Computed values

SrGeN2 [C2/c] was studied in r2SCAN, where its mean phonon frequency (Sr) equals 134 cm-1, its mean phonon frequency (Ge) equals 274 cm-1 and its mean phonon frequency (N) equals 506 cm-1. Within r²SCAN+U and HSE06, chromium(II) orthophosphate [#2] is found to have a strongest infrared line of 1109 cm-1, a strongest infrared line's intensity of 1937 km/mol, a total infrared intensity of 8878 km/mol and a highest polar longitudinal frequency of 1208 cm-1.